Calculations on the (0001) surface of 4H-Ag [P63/mmc] (16.5 Å film) with PBE yield a density of states within about 0.2 eV of the Fermi energy of 0.284 states/eV per atom. Calculations on the (10-10) surface of ThNiIn [P-62m] (18.8 Å film) with r²SCAN+rVV10 yield a density of states within about 0.2 eV of the Fermi energy of 0.616 states/eV per atom. With PBE, we obtain for tetragonal Sr2MnO4 [I4/mmm] (remark: not the ground state; doubtful) a density of states within about 0.2 eV of the Fermi energy of 0.080 states/eV per atom and a spin polarisation near the Fermi level of 99.77 %. Calculations on the (001) surface of S [Pm-3m] (20.3 Å film) with r2SCAN (remark: doubtful: the cells may differ in a second way, such as a distortion that only some of them made, so their differences needn't come from the stated change) yield a density of states within about 0.2 eV of the Fermi energy of 0.414 states/eV per atom. Calculations on LaFeSi [P4/nmm] with vdW-DF-C09 yield a density of states within about 0.2 eV of the Fermi energy of 0.908 states/eV per atom. Calculations on the (11-20) surface of RuIr [P-6m2] (8.1 Å film) with LDA yield a density of states within about 0.2 eV of the Fermi energy of 1.513 states/eV per atom. Calculations on a 2D sheet of hexagonal WPI [P63mc] (2-layer slab) with LDA yield a density of states within about 0.2 eV of the Fermi energy of 0.494 states/eV per atom. With LDA, we obtain for a 2D sheet of rhombohedral Bi3Se4 [R-3m] (2-layer slab) a density of states within about 0.2 eV of the Fermi energy of 0.358 states/eV per atom.